With r²SCAN, we obtain for AlGa [C2/m] (4 + 4 superlattice) an average bond length from Ga to its 8 closest atoms of 2.811 Å and an average bond length from Al to its 8 closest atoms of 2.764 Å.